According to HSE, tetragonal Ag2CoAl3 (P4/mmm) (keeping the Ir2CoAl3 lattice) has a calculated band gap of 0.00 eV.

According to CAM-B3LYP, monoclinic Au2CdSiS3Te (Cm) has a calculated band gap of 3.40 eV.

At the optB88-vdW level, rhombohedral graphite (C) (shear strain of +3.38% between the [1-100] and [11-20] directions) shows a calculated band gap of 0.00 eV. In the lab, C (diamond, Fd-3m) shows a band gap of 5.47 eV (undoped).

According to LDA+U, tetragonal BaAl2GaSi (I4mm) has a calculated band gap of 0.00 eV.

At the GGA-PBEsol level, monoclinic BaZnCu2 (C2/m) shows a calculated band gap of 0.00 eV.

According to DFT-LDA, GaScO3 (R3c) has a calculated band gap of 3.90 eV.

At the GGA-PBEsol level, orthorhombic Ag4Zn2InGa (Cmmm) (+0.75% strain applied along the [001] axis) shows a calculated band gap of 0.00 eV.

According to r²SCAN, RbVTe3 (C2221) (on the lattice of CsVTe3) has a calculated band gap of 0.00 eV.

At the PBE0 level, ZnGa2O4 spinel shows a calculated band gap of 5.05 eV.

At the SCAN0 level, NaHSe (R-3m) shows a calculated band gap of 4.72 eV.

At the HSE level, rhombohedral VInO3 (R-3) shows a calculated band gap of 2.38 eV.

At the rev-vdW-DF2 level, rhombohedral HfZr3F8 (R3m) shows a calculated band gap of 1.20 eV.

At the HSE level, rhombohedral GeSiC3 (R-3m) shows a calculated band gap of 0.76 eV.

At the N12-SX level, cristobalite-type AlPO4 (I-4) (+2.25% uniaxial deformation along [100], cell otherwise fixed) shows a calculated band gap of 7.60 eV. In the lab, unstrained AlPO4 (phase not stated) shows an optical gap of 8.1 eV.

According to r²SCAN, Ag2TeI4 (I4/m) (+1.6% biaxial strain in the (100) plane) has a calculated band gap of 1.73 eV.

According to HSE, TiSiC2 (P63mc) (-1.5% biaxial strain in the (10-10) plane) has a calculated band gap of 1.67 eV.

According to vdW-DF-cx, SrAu2Zn (R-3m) (on the lattice of SrRh2Zn) has a calculated band gap of 0.00 eV.

At the DFT-LDA level, antiperovskite Gd3AlC shows a calculated band gap of 0.00 eV.

At the HSE level, orthorhombic GaHI (Immm) shows a calculated band gap of 2.51 eV.

At the HSEsol level, tetragonal MgNbNi2 (P4/mmm) shows a calculated band gap of 0.00 eV.

At the PBEsol+DMFT level, TiHfS3Se (P3m1) shows a calculated band gap of 0.00 eV.

At the HSE06+D3(BJ) level, rhombohedral YTlSe3 (R3m) shows a calculated band gap of 0.96 eV.

According to HSE, AlZr3 (P63/mmc) has a calculated band gap of 0.00 eV. As measured, AlZr3 (Pm-3m) has a band gap of 0 eV (a metal, no gap).

According to GGA-PBEsol, monoclinic NaTlFe2Te4 (C2) has a calculated band gap of 0.00 eV.